With TASK, we obtain for C on O's site near the interface of amorphous SiO2 on amorphous InGaZnO4 (model 2) (3.4 Å into the amorphous InGaZnO4 from interface 2) (remark: one site in one model; a metastable level in HSE06; includes a wider rearrangement of the stack; the same calculation in HSE06 missed its lab check) an E$_{t}$ − E$_{v}$ (+3/+2), a-InGaZnO$_{4}$ of 1.37 eV and an E$_{t}$ − E$_{v}$ (0/-1), a-InGaZnO$_{4}$ of 1.24 eV.